According to DFT-r2SCAN, CdLaMg4 (space group P4/mmm, tetragonal) (remark: doubtful) has an electronic density of states near the Fermi level (within about 0.2 eV) of 0.425 states/eV per atom.
At the N12-SX level, AlMgZr2 (space group Cmmm, orthorhombic) shows an electronic density of states near the Fermi level (within about 0.2 eV) of 0.498 states/eV per atom.
At the DFT-PBEsol level, Ba2N (space group P4/nmm, tetragonal) (in the unit cell of Ba2O) shows an electronic density of states near the Fermi level (within about 0.2 eV) of 0.632 states/eV per atom.
At the DFT-r2SCAN level, Al2CuNiPt2Ti2 (space group P-4m2, tetragonal) shows an electronic density of states near the Fermi level (within about 0.2 eV) of 0.599 states/eV per atom, an elastic constant C11 of 262.9 GPa, an elastic constant C12 of 117.0 GPa, an elastic constant C13 of 177.4 GPa, an elastic constant C33 of 201.4 GPa and an elastic constant C44 of -3.03 GPa.